binary-encounter-Bethe (BEB) theory on Hartree-Fock orbitals with an ωB97M-V threshold predicts that gaseous isoprene (name: 2-methyl-1,3-butadiene) has a peak value of the total electron ionisation cross-section Q_ion of 12.1 Å².